Calculated properties

According to revPBE+D3(BJ), InAlTe$_{3}$ (P6$_{3}$/mmc, no. 194) has a formation energy of -0.12 eV atom⁻¹.

According to PET-OMAD-S (machine-learned potential), BN (P-6m2) (remark: doubtful: it includes the strain energy of another functional's geometry) has a formation energy of -1.36 eV atom⁻¹. When BN (phase not stated) is measured, the formation enthalpy is -254.4 kJ/mol (298 K).

At the PET-OMAD-S (machine-learned potential) level, HfTiWSi6 (P2) shows a formation energy of -0.55 eV atom⁻¹.

At the DFT (PBE) level, MgSnO$_{2}$ (P3m1, no. 156) shows a formation energy of -1.76 eV atom⁻¹.

According to DFT (PBEsol), BePr3PSe4 (P-43m) has a formation energy of -1.28 eV atom⁻¹.

At the DFT (PBEsol) level, NaAsNBr (R3m) shows a formation energy of -0.24 eV atom⁻¹.

At the MACE-MPA-0 (machine-learned potential) level, Pb$_{2}$RuTaO$_{6}$ (Pmm2, no. 25) shows a formation energy of -1.76 eV atom⁻¹.

According to DFT (LDA), Ba$_{2}$TiPbO$_{6}$ (P4/mmm, no. 123) (remark: doubtful: it includes the strain energy of another functional's geometry) has a formation energy of -2.74 eV atom⁻¹.

According to DFT (r2SCAN), SnPb3S4 (Cmmm) (remark: doubtful: it includes the strain energy of another functional's geometry) has a formation energy of -0.62 eV atom⁻¹.

At the DFT (r2SCAN) level, GaH2F (P4/mmm) shows a formation energy of -0.77 eV atom⁻¹.

At the DFT (PBE) level, Hf$_{2}$VTiO$_{8}$ (P$\bar{4}$m2, no. 115) (remark: doubtful: it includes the strain energy of another functional's geometry) shows a formation energy of -2.97 eV atom⁻¹.

According to DFT (PBEsol), TiRuP (P$\bar{6}$2m, no. 189) has a formation energy of -1.09 eV atom⁻¹.

According to DFT (LDA), In$_{2}$GaAlSb$_{4}$ (P$\bar{4}$m2, no. 115) has a formation energy of -0.09 eV atom⁻¹.

At the DFT (PBEsol) level, vanadium pentasulfide (I4/mmm, no. 139) (remark: doubtful: it includes the strain energy of another functional's geometry) shows a formation energy of -0.36 eV atom⁻¹.

At the DFT (LDA) level, Sn$_{2}$AsF (Pmn2$_{1}$, no. 31) (remark: doubtful: it includes the strain energy of another functional's geometry) shows a formation energy of -0.81 eV atom⁻¹.

At the PBE+D3(BJ) level, Al$_{2}$B$_{4}$N$_{3}$P$_{3}$ (Cm, no. 8) shows a formation energy of -0.34 eV atom⁻¹.

According to PBE+D3(BJ), Al$_{4}$TeSe$_{2}$S (P3m1, no. 156) has a formation energy of -0.59 eV atom⁻¹.

According to WC, Sr$_{2}$TiPbO$_{6}$ (Fm$\bar{3}$m, no. 225) has a formation energy of -2.61 eV atom⁻¹.

According to DFT (LDA), Hf$_{6}$C$_{5}$ (C2/m, no. 12) has a formation energy of -1.00 eV atom⁻¹.

At the DFT (r2SCAN) level, InBNAs (P3m1, no. 156) shows a formation energy of -0.17 eV atom⁻¹.

At the DFT (r2SCAN) level, Pb2STe (C2) (remark: doubtful: it includes the strain energy of another functional's geometry) shows a formation energy of -0.56 eV atom⁻¹.

According to DFT (PBE), In$_{2}$PSb (P3m1, no. 156) has a formation energy of -0.11 eV atom⁻¹.

At the DFT (PBE) level, SiGe$_{7}$ (I$\bar{4}$2m, no. 121) shows a formation energy of 0.01 eV atom⁻¹.

At the DFT (LDA) level, Fe$_{2}$CO (R$\bar{3}$m, no. 166) (FM) shows a formation energy of -0.43 eV atom⁻¹.

According to DFT (r2SCAN), Ge$_{5}$As$_{3}$ (P4/mmm, no. 123) (P4/mmm configuration, 42% heteroatomic pairs) (remark: doubtful: it includes the strain energy of another functional's geometry) has a formation energy of 0.26 eV atom⁻¹.

At the PET-OMat-S (machine-learned potential) level, FeCo$_{2}$Ni (P4mm, no. 99) shows a formation energy of -0.01 eV atom⁻¹.

According to DFT (LDA), HfZrGe$_{2}$O$_{8}$ (Pmm2, no. 25) (remark: doubtful: it includes the strain energy of another functional's geometry) has a formation energy of -2.70 eV atom⁻¹.

According to DFT (PBE), IrNi$_{3}$Ge$_{2}$Si$_{2}$ (Pm, no. 6) (remark: doubtful: it includes the strain energy of another functional's geometry) has a formation energy of -0.42 eV atom⁻¹.

At the WC level, Cd$_{2}$HgF$_{6}$ (P$\bar{3}$m1, no. 164) shows a formation energy of -1.90 eV atom⁻¹.

At the DFT (PBEsol) level, AlSc$_{2}$N$_{3}$ (Immm, no. 71) shows a formation energy of -1.76 eV atom⁻¹.

At the WC level, CrTiNbN$_{3}$ (P$\bar{3}$m1, no. 164) (remark: doubtful: it includes the strain energy of another functional's geometry) shows a formation energy of -1.43 eV atom⁻¹.

According to MACE-MPA-0 (machine-learned potential), HfNbZr$_{2}$O$_{8}$ (I$\bar{4}$2m, no. 121) has a formation energy of -3.30 eV atom⁻¹.